| compound | symmetry | system | functional | remark | result |
|---|---|---|---|---|---|
| C on O's site in a stack of amorphous Al2O3 between TaN(001) electrodes with 4.8 more O per nm² | - | 2.1 Å from the electrode's outer plane at interface 1, at a site bonded to 2 Al + 1 Ta, 8.0×10¹³ per cm² | HSE06 | one site in one model | number of Bader electrons that the electrode gains from the defect -0.27; Bader charge of the C atom -1.83 e |
| reaction Co(iPr-amd)2* + O* → Co(CH3CH(CH2)NC(CH3)NCH(CH3)CH3)(iPr-amd)* + OH* on Co(0001) | - | iPr-amd: N,N'-diisopropylacetamidinate | RPBE//rev-vdW-DF2 | the barrier may be far too high, as the path may not begin at the reactant's lowest pose | activation barrier from the separately adsorbed reactants 2.66 eV |
| electron-impact ion-pair formation from gas-phase SeH(NCO) yielding SeH⁺ and NCO⁻ | - | - | r2SCAN-D4//ωB97X-D3(BJ) | not checked against measurements | thermochemical threshold energy at 0 K 8.87 eV |
| a-Al$_{2}$O$_{3}$ slab with 7.2 surface OH per nm² | - | reaction O-H* + MoO2Cl2 → O-MoO2Cl* + HCl at a full inhibitor layer of tris(dimethylamino)(methyl)silane (bound by SiMe(NMe2)3 + H* → SiC5H15N2* + C2H7N; 1.8 per nm²), less one molecule per cell,, 1.11 nm² cell | HSE06-D3(BJ)//r2SCAN+rVV10 | not checked against measurements; one patch of a glass that a learned potential made; other bonds change too; the slab has a lower form | transition-state energy (relative to the separated reactants) -1.06 eV; activation barrier (from the adsorbed state) 0.48 eV; reaction energy (from the separated reactants to the adsorbed products) -1.62 eV; reaction energy (from the separated reactants to the separated products) -0.91 eV |
| tetragonal P42/nmc HfO$_{2}$ with Ba substituting 3.12% of the cation sites and charge-compensating vacancies on 1.56% of the O sites | - | clamped to the polar phase's (001) plane at -2% biaxial strain, in its own lowest orientation, one quasi-random Hf31BaO63 cell | r2SCAN | not checked against measurements; the tetragonal cell is distorted, and is tetragonal only on average | mean optical permittivity 4.72 |
| perovskite modification of GdScO$_{3}$ | - | (001) film at -3% biaxial strain, space group P21/m | r2SCAN+rVV10 | not checked against measurements | effective coordination number of Sc 5.9; largest displacement of Sc from its ideal site 0.00 Å; largest displacement of O from its ideal site 0.74 Å |
| amorphous phosphosilicate with a 1:8 phosphorus-to-silicon atom ratio (represented by Si$_{32}$P$_{4}$O$_{74}$) | - | reaction Si-O + HBr → Si-Br + H-O of one molecule with one Si-O bond, at one 1.62 Å bond picked as typical, with the attacked Si bonded to 4 O, and the leaving O to 2 Si at an angle of 148° to the bond | rev-vdW-DF2 on r2SCAN+rVV10 geometries | not checked against measurements; the glass is a bond-switching model | energy of the molecule beside the bond before it reacts (relative to the free gas and the empty glass) 1.00 eV |
| Sn at the Σ17 (530)[001] symmetrical tilt grain boundary in body-centred cubic Mo | - | one solute atom per 0.87 nm² | RPBE | only its sign in r2SCAN was checked against measurements | Rice-Wang change in the work of separation per solute atom (negative if embrittling) (solute at its most stable site on either fracture surface) -2.01 eV |
| low quartz (silicon(IV) oxide) | - | Ir at the Si position, charge +2, spin 1/2, about C2 symmetry, nucleus: O with 1 Si at 1.74 Å and 1 Ir at 1.80 Å, 1.8 Å from the atom with the most spin, mean of 2 alike | HSE06 | - | net p spin on the atom (in its PAW sphere) 0.101 electrons |
| NH$_{2}$/NH-terminated a-Si$_{3}$N$_{4}$ (4.3 NH$_{2}$ nm⁻², 4.3 NH nm⁻²) | - | In atom (in C2H6In; bonded to 2 C, and to 2 N of the surface) of reacted InMe3 (split into C2H6In (on N) and CH3 (on Si)), coverage 0.86 per nm² | r2SCAN ΔSCF on r2SCAN+rVV10 geometries | its lab check passed, but had no case like this; one small patch, and a learned potential made the glass; the surface is metastable, as it has a lower form; its calibration, in a metal, may not carry over; other products may be lower | core-level In 3d5/2 binding energy (from the vacuum level of the adsorbate-free surface, calibrated to one measured line) 449.05 eV |
| cubic aluminium arsenide | - | P at the As position, neutral, 1e20 defects/cm³ | PBEsol (partly with r2SCAN force constants) + T-matrix and Boltzmann transport | the same calculation in r2SCAN missed its lab check | mean phonon-defect scattering rate (0.5 THz) 0.0070 ns⁻¹; mean phonon-defect scattering rate (1 THz) 0.12 ns⁻¹; mean phonon-defect scattering rate (1.5 THz) 0.73 ns⁻¹; mean phonon-defect scattering rate (2 THz) 3.6 ns⁻¹; mean phonon-defect scattering rate (3 THz) 34 ns⁻¹; mean phonon-defect scattering rate (4 THz) 78 ns⁻¹ |
| Ir | Fm-3m | randomly placed interstitial H atoms, 12.0 per 100 lattice sites, atoms at rest, averaged over directions | LDA + Kubo-Greenwood on PBEsol geometries | not checked against measurements; spin-orbit coupling, which is left out, would probably raise it | residual resistivity 2.6 μΩ cm; residual resistivity per defect concentration 0.22 μΩ cm per % of sites |
| gas-phase reaction Si(CH3)3(OC(CH3)(CHC(CH3)(O))) → Si(CH3)3(OC(CH2)(CHC(CH3)(O))) + H | - | - | a collision-limit estimate on ωB97M(2)//PBE0-D3(BJ) with Lindemann falloff | not checked against measurements | log10 of an upper bound on the rate constant in s⁻¹ (300 °C, in 100 Pa of N2) -17.4 |
| amorphous InGaZnO4 (cooled at 270 K/ps) | - | O atom (bonded to 4 In; to 3 In without the defect; 3.70 Å from the defect) at an O vacancy holding one H (charge -1; as H on metal; the missing O was bonded to 1 In, 1 Ga and 2 Zn; nearest metals Zn at 1.8 Å, In at 2.0 Å, Ga at 2.2 Å, Zn at 2.3 Å and In at 3.4 Å) | r2SCAN | such values missed their lab check; a learned potential made the glass; it may ionize in a larger cell; metals trap two of the electrons, and in HSE06 such forms are almost never as stable as charge +1; includes a lasting rearrangement of the glass | quadrupole coupling C_Q of ¹⁷O 4.16 MHz; field-gradient asymmetry η 0.66 |
| fluorine incorporated in place of oxygen in an amorphous oxide of In, Ga and Zn in the atomic ratio 10:1:1 | - | charge +1, as a fluoride ion, with F bonded to Zn at 2.07 Å, In at 2.24 Å, In at 2.28 Å | r2SCAN | a learned potential made the glass | highest harmonic wavenumber of the defect's atoms, with the host held 362 cm-1; Bader charge of that F -0.80 e |
| amorphous In-Ga-Zn-O (In:Ga:Zn = 3:2:1) | - | Ga atom (neighbours O at 1.81, 1.85 and 1.89 Å; H at 1.61 Å; nearest metal Ga at 3.19 Å; 1.61 Å from the defect) at an O vacancy holding two H (charge +2; as one H on metal and a hydroxyl; the missing O was bonded to 2 In, 1 Ga and 1 Zn; nearest metals Ga at 1.9 Å, Zn at 2.4 Å, In at 2.7 Å, In at 3.0 Å and In at 3.7 Å) | r2SCAN ΔSCF | not checked against measurements; a learned potential made the glass; without the cell's charged background, about 0.2 eV higher per unit of positive charge | core-level Ga 2p binding-energy shift (relative to its element's mean in the defect-free film) 0.26 eV |
| Ti adatom on a free-standing graphene sheet with a C monovacancy edged by 3 N dopants, one on each rim site | - | at the transition state for passing through | r2SCAN+rVV10 | - | deformation energy of the sheet 2.72 eV |
| the reaction HCHO* → CH2* + O* on Si-terminated C49-TiSi2(021) (axes a < c < b) | - | - | harmonic transition-state theory on rev-vdW-DF2 | this method missed its lab check on barriers | log10 of the backward rate constant in s⁻¹ (300 °C, per site at unit coverages) -2.3; log10 of the reaction probability per collision from the gas (300 °C) 0.0 |
| aqueous cleavage of the Si-Si bond of SiH2(OH)-SiH2CH3 (a cluster model of carbon-doped silicon) by F⁻ | - | 3 further explicit waters, etchant at 1 mol/L, associative path | DLPNO-CCSD(T)/CBS//B3LYP-D4 plus ωB97M-V/SMD solvation | this method missed its lab check | Gibbs energy of the reactant complex relative to the separated reactants (25 °C) 23.5 kJ/mol; Gibbs energy of the first intermediate relative to the separated reactants (adduct, 25 °C) 41.3 kJ/mol; Gibbs energy of the second transition state relative to the separated reactants (Si-Si breaks, 25 °C) 89.7 kJ/mol; Gibbs energy of the second intermediate relative to the separated reactants (with the bond broken and a new group on the center, 25 °C) 80.4 kJ/mol; Gibbs energy of the third transition state relative to the separated reactants (2 H transfers, 25 °C) 82.0 kJ/mol; Gibbs energy of the product complex relative to the separated reactants (25 °C) -70.8 kJ/mol |
| Cs | P63/mmc | - | r2SCAN | - | lattice constant a 5.606 Å; lattice constant c 9.147 Å |
| rutile-type TiO$_{2}$ | - | (101) film clamped to the lattice of RuO2, space group P21/c | PBEsol | not checked against measurements | lowest zone-center optical phonon (24-atom cell, no LO-TO splitting) 40 cm-1; highest zone-center optical phonon (24-atom cell, no LO-TO splitting) 816 cm-1 |
| gaseous OsOCl3 | - | name: trichlorooxoosmium | ωB97M-V without VV10//ωB97X-D3(BJ) | - | dipole moment 1.01 D |
| ZrO$_{2}$:Mg (Pca2₁, 3.12% cation-site substitution, 1.56% of O sites vacant for charge balance) | - | (001) film at +3% biaxial strain, one quasi-random Zr31MgO63 cell, single domain, axis 1 the long one and 3 along the polarization as counted from fluorite | r2SCAN | not checked against measurements | piezoelectric constant d33,f of a clamped film (along its normal) -17.90 pm/V |
| a-SiO$_{2}$ between two Ru(0001) contacts (1.1 extra O/nm²) | - | O vacancy (3.8 Å into the amorphous SiO2 from the electrode's outer plane; nearest its centre are Si at 1.3 Å, Si at 1.3 Å and O at 2.3 Å) in a stack | PBEsol on r2SCAN geometries | atoms' shifts narrowly missed their lab check; one small model of the interface | initial-state Si 2p binding-energy shift caused by the defect (mean over 2 atoms 1.3 Å from the defect's centre) -0.03 eV; initial-state O 1s binding-energy shift caused by the defect (one atom 2.3 Å from the defect's centre, the lower in value of 2 sorts there) 0.06 eV; initial-state O 1s binding-energy shift caused by the defect (one atom 2.3 Å from the defect's centre, the higher in value of 2 sorts there) 0.14 eV; initial-state O 1s binding-energy shift caused by the defect (one atom 2.4 Å from the defect's centre) 0.03 eV; initial-state O 1s binding-energy shift caused by the defect (one atom 2.5 Å from the defect's centre, the 3rd highest in value of 3 sorts there) -0.07 eV; initial-state O 1s binding-energy shift caused by the defect (one atom 2.5 Å from the defect's centre, the 2nd highest in value of 3 sorts there) 0.00 eV |
| H-saturated Ge(100)-2×1 (two H per dimer, one on each Ge) | - | band of the rock of CH3 bonded to N (the 3rd highest in wavenumber of 3 such; 6 modes per cell) at the reacting site after the step Ge-H* + Hf(NMe2)4 → Ge-Hf(NMe2)3* + HNMe2, 1.3 nm² cell | rev-vdW-DF2 | the product may have lower forms | harmonic wavenumber (intensity-weighted mean) 1049 cm-1 |
| NH on hydroxylated anatase TiO$_{2}$(001) with 4.7 terminal OH per nm² | - | coverage 0.78 per nm², intact | r2SCAN+rVV10 | not checked against measurements; the real surface's reconstruction is left out; at best metastable, as a reacted form is lower in r2SCAN+rVV10 | adsorption energy (negative if bound) -1.62 eV |
| hexagonal InTaSe$_{2}$ | No. 187 | - | r2SCAN + Boltzmann transport with electron-phonon scattering | this method missed its lab check on Hall coefficients for a constant mean free path; the lattice has imaginary phonons at 295 K in one or more functionals; the phonons aren't converged | ordinary weak-field Hall coefficient at 295 K (negative if electron-like) (field along a) 5.88 ×10⁻¹⁰ m³/C; ordinary weak-field Hall coefficient at 295 K (negative if electron-like) (field along c) -2.78 ×10⁻¹⁰ m³/C; ordinary weak-field Hall coefficient at 295 K (negative if electron-like) (averaged over directions) 2.99 ×10⁻¹⁰ m³/C; phonon-limited Hall mobility at 295 K (from the means over directions) 3.2 cm²/(V s) |
| surface reaction cyclo[C(CH$_{2}$CH$_{3}$)CH$_{2}$CH$_{2}$CH$_{2}$CH](ads) → cyclo[C(CH$_{2}$CH$_{3}$)CH$_{2}$CH$_{2}$CHCH](ads) + H(ads) on Ni(111) | - | - | optB88-vdW//rev-vdW-DF2 | not checked against measurements | reaction energy (each species adsorbed separately) -0.24 eV |
| SiF adsorbate layer on the mixed Ni–Si termination of NiSi(010) (axis convention b < a < c) | - | 1.16 nm² cell | rev-vdW-DF2 | not checked against measurements; lies above a mixture of thinner and denser layers in rev-vdW-DF2 | mean formation energy per adsorbate (3.5 per nm², against HF(g), SiH4(g) and H2(g)) -2.13 eV |
| Hf$_{0.5}$Zr$_{0.5}$O$_{2}$:Ca (Pca2₁, 3.12% cation-site substitution, 1.56% of O sites vacant for charge balance) | - | (111) film at +2% biaxial strain, one quasi-random Zr16Hf15CaO63 cell, lowest unconstrained path found for polarization reversal in 32 formula units | HSE06 on r2SCAN+rVV10 geometries | - | theoretical band gap (at the transition state) 5.56 eV |
| two-atom system of uncharged H and V in free space | - | lowest electronic state found, spin-unrestricted | scalar-relativistic CCSD(T) | unlike r2SCAN's | net number of unpaired spins (0.45 Å apart) 2; net number of unpaired spins (0.5 Å apart) 2; net number of unpaired spins (0.6 Å apart) 2; net number of unpaired spins (0.7 Å apart) 2; net number of unpaired spins (0.8 Å apart) 2 |
| thermal atomic layer deposition of Ru on Ru(0001) from Ru(CO)$_{5}$ and N$_{2}$O, with Ru(CO)$_{5}$ dosed first | - | doses: 10 Pa for 2 s then 100 Pa for 10 s, with 5 s purges | a mean-field microkinetic model on rev-vdW-DF2 (worse than guessing on published processes) | this model missed its lab check; the model has no sink for the precursor's carbon, so any that stays limits growth; no sign that the precursor is stable; rests on which adsorbates are assumed to crowd each other; the precursor may go on decomposing, so the real window may end far lower; the film may be impure | highest temperature of the ALD window (scanned from 50 to 400 °C) 50 °C |